DFT results

* Ni₂Au in #164: OFR2 DOS near EF (about ±0.4 eV) 1.167 states/eV per atom, spin polarisation near the Fermi level -65.19 %, highest spin magnetic moment among all atomic sites 0.649 Bohr magnetons
* TaMo₂ in #227: RPA@PBEsol (remark: doubtful: it includes the strain energy of another functional's geometry) enthalpy of formation 0.06 eV per atom
* A15 Cr₃Rh: MACE-MPA-0 (machine-learned potential) atomic volume 12.5 A^3/atom
* AuCO3 in R-3c: r²SCAN DOS near EF (about ±0.4 eV) 0.507 states/eV per atom
* GeSSe in #12: rev-vdW-DF2 electron band mass 0.53 m₀
* ordered Mo₁.₅W₁.₅Si in #155, SL with (m, n) = (1, 1): r²SCAN DOS near EF (about ±0.4 eV) 0.434 states/eV per atom
* Ti₂Nb₂C₃ in #12: PET-OMAD-S (machine-learned potential) bulk modulus B0 213 GPa
* ordered RbIn₀.₅Ga₀.₅AsH in #156, SL with (m, n) = (3, 3): GGA-PBEsol atomic volume 24.3 A^3/atom
* Zr₂Co₂Pd in #71: PET-OMat-S (machine-learned potential) enthalpy of formation -0.42 eV per atom
* ordered K₀.₅Na₀.₅CuSe in #164: r²SCAN hole eff. mass (directional harmonic avg.) 0.199 m₀, polycrystalline shear modulus in the Voigt-Reuss-Hill approximation 24.68 GPa, Young's modulus E in the Hill approximation 61.76 GPa, single-crystal elastic constant C11 116.7 GPa, single-crystal elastic constant C12 45.04 GPa, single-crystal elastic constant C13 16.48 GPa
* NaNbO3 in Pm-3m: evGW@r2SCAN theoretical Eg 3.41 eV [expt.: optical gap = 3.29 eV (cubic, powder, polymerised gel synthesis, UV-visible absorption)]
* Ti₄Ag in #139: EAM (force field) atomic volume 17.9 A^3/atom
* NbMo₄ in #87: SevenNet-0 (machine-learned potential) single-crystal elastic constant C44 26.63 GPa, ω_max(Γ) of the simulation cell 189.5 cm^-1, isotropic Poisson ratio (VRH) 0.433, polycrystalline P-wave velocity 5.320 km/s, transverse elastic wave velocity in the polycrystal 1.827 km/s, Debye temperature (elastic) 243.6 K [expt.: Nb0.2Mo0.8 (alloy, bcc, Im-3m): Debye temperature = 461 K (calorimetric)]
* PrSCl in #129: GGA-PBEsol highest spin magnetic moment among all atomic sites 1.924 Bohr magnetons
* Fe2Pt3Co in P4/mmm: PET-OMat-S (machine-learned potential) polycrystalline shear modulus in the Voigt-Reuss-Hill approximation 88.78 GPa, Young's modulus E in the Hill approximation 228.3 GPa, single-crystal elastic constant C11 337.4 GPa, single-crystal elastic constant C12 48.12 GPa, single-crystal elastic constant C13 138.8 GPa, single-crystal elastic constant C33 272.4 GPa
* NbSeS in P3m1, 4 + 4 superlattice: rev-vdW-DF2 DOS near EF (about ±0.4 eV) 0.534 states/eV per atom
* Sc₃BiSbTe in #10, SL with (m, n) = (1, 1): HSE06 atomic volume 25.8 A^3/atom
* Sc₄BC in #74, SL with (m, n) = (1, 1): r²SCAN atomic volume 19.0 A^3/atom
* Zn₂Hg₄TeSSe₄ in #8, SL with (m, n) = (1, 1): MACE-MPA-0 (machine-learned potential) Debye temperature (elastic) 162.4 K
* CeCuSi in #194: HSE06 theoretical Eg 0.00 eV
* ordered Rb₀.₅K₀.₅CuC₂ in #115, SL with (m, n) = (1, 1): LDA (remark: doubtful: it relaxed to a cell whose proportions differ from the given one's by over 8%) hole eff. mass (directional harmonic avg.) 5.040 m₀, polycrystalline shear modulus in the Voigt-Reuss-Hill approximation 15.49 GPa, Young's modulus E in the Hill approximation 40.81 GPa, ω_max(Γ) of the simulation cell 1986 cm^-1, median optical transition energy 3.836 eV, isotropic Poisson ratio (VRH) 0.317
* Mg₂PdCu₃ in #166: MACE-MPA-0 (machine-learned potential) atomic volume 15.2 A^3/atom
* Ta₃Ti₃WIr₅ in #65, SL with (m, n) = (2, 2): r2SCAN+SOC (remark: doubtful: it includes the strain energy of another functional's geometry) enthalpy of formation -0.64 eV per atom
* ε-TiO: GGA-PBEsol enthalpy of formation -2.69 eV per atom [expt.: TiO (cubic, Fm-3m): formation enthalpy = -519 kJ/mol (298 K)]
* ordered GaAs₀.₅P₀.₅ in #26, SL with (m, n) = (1, 1): r²SCAN atomic volume 21.5 A^3/atom
* HfTaSi in #62: r2SCAN+rVV10 enthalpy of formation -0.75 eV per atom
* Ti₂Cr in #139: RPA@r2SCAN enthalpy of formation 0.10 eV per atom
* NiCuSn4 in P4/mmm: optB88-vdW theoretical Eg 0.00 eV
* ordered Sr₀.₅Ca₀.₅AgAs₀.₅P₀.₅ in #164, SL with (m, n) = (2, 2): GGA-PBEsol atomic volume 22.1 A^3/atom
* LaPdGe₂Si in #107: r²SCAN enthalpy of formation -0.72 eV per atom
* CrMoB in #125, SL with (m, n) = (2, 2): MACE-MPA-0 (machine-learned potential) atomic volume 10.7 A^3/atom
* La₂FeRuAl₆ in #123, SL with (m, n) = (1, 1): N12 DOS near EF (about ±0.4 eV) 0.480 states/eV per atom